Computed values

## ordered Sn0.5Ge0.25Si0.25O2 [Cmm2], ε_biax = +2% in the (001) plane, all other strains zero
AM05 results
calculated energy band gap: 0.57 eV

## Mg2CdZn3O6 [P3m1]
PBE+D3 results
remark: doubtful: it includes the strain energy of another functional's geometry
ΔHf: -1.74 eV per atom

## Cs2WI6 [Fm-3m]
r2SCAN results
remark: without LO-TO splitting
maximum zone-center phonon frequency (no LO-TO splitting): 156 cm^-1

## t-zirconia
SevenNet-0 (machine-learned potential) results
arithmetic mean of the Voigt and Reuss shear moduli: 39.33 GPa
aggregate Young's modulus Y (VRH): 108.6 GPa
elastic modulus C11: 318.3 GPa
elastic modulus C12: 202.5 GPa
elastic modulus C13: 51.54 GPa
elastic modulus C33: 209.4 GPa
experimental value: Young's modulus 214 GPa (tetragonal, ceramic, unirradiated, near-surface layer, nanoindentation); ZrO2 (monoclinic, P21/c): shear modulus 96.5 GPa

## Y3NbO7 [Cmmm], 10 GPa
PBE results
calculated Eg (direct): 2.784 eV

## Ba2ScNbO6 [P4/mmm]
PBE results
ΔHf: -3.07 eV per atom

## Gd2CuO4 [I4/mmm], -0.5% uniaxial strain along [110]
PBEsol results
a: 3.851 Å
lattice parameter c: 11.80 Å
mass density: 8.393 g cm⁻³
avg. NN distance rNN: 2.116 Å
min. Gd–1NN distance: 2.258 Å
d_max from Gd to its first coordination shell: 2.258 Å
experimental value: unstrained Gd2CuO4 (tetragonal, I4/mmm): a = 3.89, c = 11.85 Å

## rock-salt ZrN [Fm-3m]
MS2 results
mean density of states in a window of roughly ±0.2 eV centred on EF: 0.323 states/eV per atom
Fermi velocity averaged over the Fermi surface: 10.44 10⁵ m/s

## Hf8C3N3 [C2/m], C2/m order with 67% unlike pairs
r2SCAN results
atomic volume: 13.6 Å³/atom

## YInAlGaO6 [R3]
PBEsol results
atomic volume: 10.7 Å³/atom

## GaAl4Sb5 [Imm2], +0.75% biaxial strain in the (100) plane
PET-MAD-S 1.6 (machine-learned potential) results
total energy per atom referenced to zero strain: 1.048 meV per atom
⟨σ∥⟩ (tension positive): 0.756 GPa

## ordered Si0.5Ge0.25Sn0.25 [P3m1], -0.75% [1-100] uniaxial strain
PBE results
mean density of states in a window of roughly ±0.2 eV centred on EF: 0.112 states/eV per atom

## CsPbClBr2 [P4/mmm], -3% uniaxial strain along [100]
LDA results
atomic volume: 36.7 Å³/atom

## PbSnS2 [R-3m]
LDA results
atomic volume: 24.5 Å³/atom

## WC-type CrC [P-6m2], -2% biaxial strain in the (0001) plane
PBE results
remark: without LO-TO splitting
maximum zone-center phonon frequency (no LO-TO splitting): 622 cm^-1

## HfTi2VS8 [Pmmm]
HSE06 results
magnetic moment: 0.08 μ_B/atom